crystal & space group & functional & remark & energy of mixing from RhAuPb4 and RhLiPb4 in the I422 structure [meV/atom] \\
\hline
Rh2LiAuPb8 & P422 & PBE & doubtful: it includes the strain energy of another functional's geometry & 3.193 \\